Simulation summary

When the (11-20) surface plane of Ba2CdZnO2S2 (No. 156) (film thickness 6.1 Å) is calculated with DFT (PBEsol), the ionization energy is 4.56 eV.